formula  space group  functional  hole eff. mass (b direction) [m_e]  m* of holes at 6° from the a-axis [m_e]  m* of holes at 6° from the normal to (001) [m_e]
FeAsTe  #4  r2SCAN meta-GGA  1.9  2.8  6.2